Calculated properties

According to PBEsol, InSbSe3 (R3m) (at a pressure of 4 GPa) has an average volume per atom of 22.9 Å3/atom.